compound  space group  system  method  remark  result  experiment
CdZn$_{3}$S$_{2}$Se$_{2}$  Amm2  -  r2SCAN+D3(BJ)  -  calculated band gap 1.7 eV  -
LiFeCl$_{4}$  Cmmm  -  HSE06  doubtful: the result may have an error that comes from the set-up or the analysis  largest spin moment on one atom 4.175 μB  -
Be$_{2}$Cd$_{2}$S$_{3}$Te  R3m  -  r2SCAN  -  lowest optical phonon at the zone centre (negative if imaginary) 33.54 cm⁻¹  -
TiNiIn5  P4/mmm  -  WC  -  density of states within about 0.2 eV of the Fermi level 0.646 states/eV per atom  -
Mg3La3Cu2AuZn3  Imm2  -  HSE06  -  calculated band gap 0.0 eV  -
NbGaCl$_{6}$  R-3  -  optB88-vdW  -  energy of formation -1.4 eV per atom  -
W$_{5}$Pb  Cmmm  -  LDA  -  density of states within about 0.2 eV of the Fermi level 0.759 states/eV per atom  -
SnVTe4  P-6m2  -  r2SCAN+rVV10  -  lowest optical phonon at the zone centre (negative if imaginary) 11.15 cm⁻¹  -
c-Zr$_{3}$N$_{4}$  -  -  WC  -  calculated smallest direct gap 0.634 eV  band gap = 1.6 eV (cubic (c-Zr3N4))
MnHfO$_{3}$  R-3  -  r2SCAN  -  largest spin moment on one atom 4.353 μB  -
Ge$_{2}$BiAsTe$_{5}$  Cm  -  MACE-MPA-0 (machine-learned potential)  -  volume 32 Å³ per atom  -
TiRhNi$_{2}$  I4/mmm  fixed TiRhCu$_{2}$ cell  r2SCAN  without LO-TO splitting  top optical phonon 224 cm⁻¹  -